Calculated properties

Calculations on the reaction TaCp(CO)4* → Ta(CO)4* + (Cp)* on Si-terminated TaSi2(10-12) with RPBE//rev-vdW-DF2 (remark: this method puts whole depositions too far uphill; the surface itself rearranges) yield a ΔE of reaction with adsorbates at infinite separation of -0.90 eV.
Calculations on intact adsorbed MoCl5 on NiSi(010) (clean surface, Pnma indexing, b = shortest axis) (areal coverage of 0.89 per square nanometer) with r2SCAN on r2SCAN+rVV10 geometries (remark: the thin slab distorts; the surface is metastable, as it has a lower form; partly dissociated, with a bond stretched by over 18%; at best metastable, as a reacted form is lower) yield a work function after adsorption of 5.49 eV.
With optB88-vdW//rev-vdW-DF2, we obtain for bond scission in Ta(CH3)2(NH3)Cl2* to give Ta(CH3)(NH3)Cl2* and CH3* on the N-terminated ε-TaN(10-11) slab (remark: the same calculation in rev-vdW-DF2 missed its lab check) an energy barrier for the surface reaction from the adsorbed initial state of 0.46 eV.
With LAK + Landauer transport, we obtain for the O-decorated 52.2° Σ75 (3 -4 0)/(2 -11 10) asymmetric GB of CsCl-structured NiAl (minimum-energy arrangement found, solute density 1.63 atoms nm⁻²) (remark: the same calculation in r2SCAN missed its lab check on pure metals' clean boundaries; the solute changed the boundary's structure; a lower structure may exist; may depend on the cell's size; may not be converged) a change in specific resistance relative to the clean grain boundary of 0.161 fΩ m², a RA of 0.938 fΩ m², a mean reflection coefficient for electrons arriving from the (3 -4 0) grain of 48.9 %, a mean reflection coefficient for electrons arriving from the (2 -11 10) grain of 49.4 % and a G/A (Landauer) of 0.5237 ×10¹⁵ S/m².
With transition-state theory on r2SCAN+rVV10, we obtain for the reaction [C4H9S]* + MoO2Cl2 → Cl* + [C4H9S]MoO2Cl at a full inhibitor layer of butanethiol (bound by BuSH → C4H9S* + ½ H2; 5.4 per nm²) on clean (111) facet of Pt (in-plane cell area 1.67 nm², pressure of the gas 10 Pa) (remark: not checked against measurements; from a constrained structure, not a true saddle; the top may be a constrained point on the way into the layer; with estimated vibrations) an Arrhenius activation energy of the reaction from the adsorbed state at 400 °C of 1.64 eV, a log10 A (s⁻¹), reaction from the adsorbed state, 400 °C of 12.2, a lg(k/s⁻¹) for the reaction starting from the adsorbed state, 400 °C of -0.1 and a decadic logarithm of the reaction probability per incident molecule at 400 °C of -13.2.
With r2SCAN+rVV10, we obtain for one Na atom on free-standing pristine monolayer 1H-MoS2, at 2% biaxial tension (remark: this method missed its lab check) a maximum binding energy over all sites, relative to the free atom (positive = bound) of 1.83 eV, a transition-state energy relative to the isolated atom, for passage through the sheet of 5.04 eV, an energy of the Na atom at its global minimum site, bulk Na as reference of -0.69 eV and a relative energy of the pass-through transition state (zero: Na atom in its bulk) of 6.17 eV.
Calculations on an O atom (bonded to 4 In; 3.79 Å from the defect) (the higher in coupling of 2 such) at an O vacancy holding two H (charge 0; as two H on metals; the missing O was bonded to 4 In; nearest metals In at 2.0 Å, In at 2.2 Å, In at 2.3 Å, In at 2.6 Å and In at 3.7 Å) in In2O3 (amorphous) with DFT (r2SCAN) (remark: such values missed their lab check; a learned potential made the glass; the sign means little, as η is near 1) yield a ¹⁷O quadrupole coupling constant (C_Q) of 1.54 MHz and a η_Q of 0.99.
Calculations on SiMe2Cl2 adsorbed on bare anatase TiO2(101) (coverage 0.86 × 10¹⁴ cm⁻², molecular state) with r2SCAN+rVV10 (remark: at best metastable, as a reacted form is lower in r2SCAN+rVV10) yield a q_ads (Bader, net) of 0.06 e and an E_vac(after adsorption) − E_vac(before adsorption) of -1.02 eV.
With r2SCAN+rVV10, we obtain for the reaction Si-O + HF → Si-F + H-O of one molecule with one Si-O bond in organosilicate glass (SiCOH) with 25% of its bridges as Si-CH2-Si (Si32C16O48H32 model) (bond with min. E_TS among those tested) (remark: barely checked against measurements; the glass is a bond-switching model; probably about 0.2 eV too low, to judge by coupled cluster on molecules) an activation energy relative to the molecule's lowest-energy state next to the bond of 0.87 eV.
Calculations on an ordered monolayer of the thiol C6H6S (R-SH → RS* + ½ H2, R = phenyl) on clean Ag(111) single-crystal surface (4.63 molecules/nm², 2 per cell) with r2SCAN+rVV10 on rev-vdW-DF2 geometries (remark: this kind of calculation missed its lab check; without the metal adatoms that real thiolates bind; such changes were mostly too negative) yield a coating-induced work function change of -0.75 eV.
Calculations on acac ligand loss from adsorbed Ir(acac)(CO)2 to give Ir(CO)2* and acac* on Ir(111) (acac: acetylacetonate) with harmonic transition-state theory on optB88-vdW//rev-vdW-DF2 (remark: the same calculation in rev-vdW-DF2 missed its lab check on barriers; a much lower path may exist; DFT didn't follow the whole path) yield a log₁₀ of the forward rate constant k_f (s⁻¹) at 200 °C of 0.0, a log₁₀ of the forward rate constant k_f (s⁻¹) at 300 °C of 2.2, a log₁₀ of the forward rate constant k_f (s⁻¹) at 400 °C of 3.7, a common logarithm of the rate constant of the back reaction in s⁻¹ per site, at 300 °C and unit coverages of 5.8 and a log10 of the probability of reaction per surface impingement from the gas at 300 °C of 0.0.
With r2SCAN ΔSCF on r2SCAN+rVV10 geometries, we obtain for a surface Ga atom (bonded to 3 O, and to W of the adsorbate; 1.8 Å below the adsorbate-free surface's top heavy atom) beside intact adsorbed W(CO)6 on pristine am-InGaZnO4 surface (areal coverage of 0.86 per square nanometer) (remark: its lab check passed, but had no case like this; one small patch, and a learned potential made the glass; a bond of the surface opens) a ΔBE(Ga 2p3/2) vs. the substrate peak of -0.01 eV, a Ga 2p3/2 XPS shift due to initial-state effects, measured from the substrate's own peak of 0.43 eV and a Ga 2p3/2 final-state shift vs. the substrate line of -0.44 eV.
With DFT (r2SCAN), we obtain for Cl at the Rh(111)/β-Si3N4(0001) coincidence interface (solute on an Rh site 0.7 Å from the interface, one per 1.56 nm², 25:3 cell match, 30° rotation, Si3N4 strain 2% and 2%) (remark: not checked against measurements; an idealized interface, with no sites tried inside the Si3N4) an impurity segregation energy with respect to the substitutional position in bulk Rh (negative = attractive) of -1.31 eV.
Calculations on interstitial O in β-Si3N4 (P63/m) (charge +1, spin 1/2, about C1 symmetry, nucleus: Si with 4 N at 1.69 to 1.80 Å, 1.8 Å from the atom with the most spin, the lower in isotropic coupling's size of 2 such) with DD-PBE0 on HSE06 geometries yield a spin density integrated over the atom's Voronoi cell of 0.005 electrons.
With ωB97X-D3(BJ), we obtain for the gas-phase reaction C6H5NH2 + SiH(OSiH3)3 → H2 + Si(OSiH3)3(NHC6H5) (second reactant: a molecular model of a hydride; surface modeled: silica) a r(H–N) of the reacting bond in the first reactant of 1.01 angstrom, a H–N Mayer bond order in the first reactant (reacting bond) of 0.98, a second reactant's reacting Si–H bond length of 1.47 angstrom, a Mayer bond order in reactant 2 of the Si–H bond involved in the reaction of 0.97 and a q(Si) (Hirshfeld, reacting atom of reactant 2) of 0.56 e.
Calculations on gaseous MoF(NH2)⁺ (quartet, cation of: amidofluoromolybdenum) with r2SCAN-D4//ωB97X-D3(BJ) (remark: the doublet is spin-contaminated, so the true gap may differ much) yield a doublet-state electronic energy with respect to the quartet state of 0.61 eV.
Calculations on a V_O defect in the vicinity of the interface between a-Al2O3 and the (001) surface of SnO (1.1 Å into the amorphous Al2O3 from interface 1, total charge +1, reaction: H in the O vacancy → the vacancy + H on a nearby anion) with HISS + transition-state theory with a kT/h prefactor (remark: one path at one site in one model; not checked against measurements) yield a log10 of the forward rate constant (s⁻¹) from the ZPE-corrected barrier at 125 °C of -15.0, a log10 of the forward rate constant (s⁻¹) from the ZPE-corrected barrier at 400 °C of -3.4, a log10 k_r (s⁻¹, ZPE-corrected, T = 125 °C) of -6.6 and a log10 k_r (s⁻¹, ZPE-corrected, T = 400 °C) of 1.6.
Calculations on O trapped at a vacancy of Ni in Ni2Al3 (P-3m1) with PBEsol on rescaled r2SCAN geometries (remark: not checked against measurements) yield a log10 of the vacancy-to-host-atom ratio at which half of the oxygen is trapped at 100 °C of -13.3, a log10 of the vacancy-to-host-atom ratio at which half of the oxygen is trapped at 400 °C of -7.5 and a log10 of the vacancy-to-host-atom ratio at which half of the oxygen is trapped at 800 °C of -4.7.
With r2SCAN-D4//ωB97X-D3(BJ), we obtain for the gas-phase dissociative electron attachment e⁻ + InCl2(NEt2) → InCl(NEt2)⁻ + Cl (remark: not checked against measurements) a 0 K thermochemical threshold energy of 1.23 eV.
Calculations on CCHCHCCHC* → CHCCHCHC* + C* on Ru(10-11) with rev-vdW-DF2 (remark: this method missed its lab check; the barrier may be too low, as DFT didn't follow the whole path) yield an energy barrier for the surface reaction from the adsorbed initial state of 1.31 eV.
Calculations on polar orthorhombic (Pca21) Hf0.5Zr0.5O2 with W on 6.25% of the cation sites and compensating vacancies on 3.12% of the cation sites (stress-free, one quasi-random Zr15Hf14W2O64 cell, uniform polarization reversal through the tetragonal structure) with DFT (r2SCAN) (remark: the same calculation in r2SCAN+rVV10 missed its lab check; the tetragonal structure is distorted; real films switch at far lower fields) yield an intrinsic switching field from the maximum slope of the energy path, forward of 9.3 MV/cm and a backward-switching intrinsic E_c, from the steepest gradient of the energy–polarization path of 10.1 MV/cm.
Calculations on a single Br atom on freestanding graphene with one C monovacancy (translocation transition state) with r2SCAN+rVV10 yield a d_⊥ from the sheet midplane of 0.21 angstrom, a q_Bader(Br) of 0.43 e, a magnetic moment in the PAW sphere of Br of 0.05 μB, a shortest guest–sheet Br–C distance of 1.79 angstrom, a maximum atomic displacement in the sheet of 1.53 angstrom and a ΔE_def of the membrane of 3.56 eV.
Calculations on 1/3[2-1-10](0001) slip in carborundum (SiC) (P63mc, hexagonal) (4H polytype, slip on the shuffle plane, 3% out-of-plane tension, enthalpy at the corresponding fixed normal stress) with HSE06 on r2SCAN geometries (remark: not checked against measurements) yield a γ_usf, relaxed parallel as well as perpendicular to the slip plane of 3949 mJ/m².
Calculations on an In atom (bonded to 4 O at 2.03 to 2.07 Å) in amorphous In-Ga-Zn-O (In:Ga:Zn = 4:2:3) (defect-free, melt-quenched sample 6) with LAK on r2SCAN geometries (remark: such values missed their lab check, which had only other elements; a learned potential made the glass) yield a ¹¹⁵In C_Q of 51 MHz.